{"formula": "one additional C atom incorporated in an amorphous Ir₄₅Ta₅₅ matrix", "case": "mean over cells", "xc": "r2SCAN on a learned potential's geometries", "remark": "a learned potential made the glass", "mean jump length a along the easiest percolation path [angstrom]": 1.4}
{"formula": "one additional Cl atom incorporated in an amorphous Ru₈₀P₂₀ matrix", "case": "mean over cells", "xc": "r2SCAN on a learned potential's geometries", "remark": "a learned potential made the glass", "mean jump length a along the easiest percolation path [angstrom]": 1.1}